Calculated properties

| compound | space group | case | method | remark | result |
|---|---|---|---|---|---|
| ScZrS | P4/nmm | - | PBEsol | - | bulk modulus 86 GPa |
| Ba2Hf2ZrO8 | C2/m | - | OFR2 | doubtful | hole mass (harmonic mean over directions) 3.141 m_e |
| Mg2LaZn2 | - | (100) film, about 9 Å thick (on the ordered crystal's own axes), with Ce for the outermost La | LDA+SOC | - | work function 3.61 eV |
| argyrodite Li6PO5Br | - | neutral interstitial O, simulation box of 52 atoms | HSE06 | - | calculated widest gap near the Fermi level 5.066 eV; calculated gap between filled and empty levels 1.976 eV; net spin moment of the cell 2 μB; largest spin moment on one atom 1.371 μB |